Simulation summary

Calculations on the H interstitial near the amorphous SiO$_{2}$/monolayer MoS$_{2}$ interface (0.4 Å on the monolayer MoS$_{2}$ side of interface 1, bonded to 1 oxygen at charge +1 but to 1 sulfur at charge -1) with HISS (remark: one site in one model; includes a wider rearrangement of the stack; its depth differs with its charge; the same calculation in HSE06 missed its lab check) yield a thermodynamic charge transition level ε(+1/-1) relative to the valence band maximum of monolayer MoS$_{2}$ of 1.82 eV.